{"formula": "tetragonal AlB2N2P", "sg": "I-4m2, #119", "case": "-2.4% uniaxial strain along [100]", "xc": "HSE06@PBE", "theoretical E_g^dir [eV]": 1.907}
{"formula": "Al2PAs", "sg": "P-4m2", "xc": "RPBE+D3", "theoretical E_g^dir [eV]": 1.626}
{"formula": "hexagonal AgO2Sc", "sg": "P63/mmc, #194", "xc": "HSE03", "theoretical E_g^dir [eV]": 3.976}
{"formula": "tetragonal BeCa2N2", "sg": "I4/mmm, #139", "xc": "HSE06@PBE", "theoretical E_g^dir [eV]": 2.240}
{"formula": "rhombohedral ordered GaSe0.5S0.5", "sg": "R3m, #160", "xc": "HSE06@PBE", "theoretical E_g^dir [eV]": 1.897}
{"formula": "rhombohedral lithium nitrate", "sg": "R-3c, #167", "xc": "LAK", "theoretical E_g^dir [eV]": 4.046}
{"formula": "rhombohedral ordered In0.5Al0.5N", "sg": "R-3m, #166", "xc": "HSE06", "theoretical E_g^dir [eV]": 3.583, "measured": "In0.5Al0.5N (alloy, wurtzite, P63mc): optical gap = 2.56 eV (film, sputtered on sapphire, degenerate n-type 10^20-10^21 cm-3, Burstein-Moss shifted)"}
{"formula": "KI", "sg": "Fm-3m", "case": "at 1 GPa", "xc": "GW (G0W0@PBE)", "theoretical E_g^dir [eV]": 6.176, "measured": "KI (B1 (NaCl-type), Fm-3m) at ambient pressure: band gap = 6.2 eV"}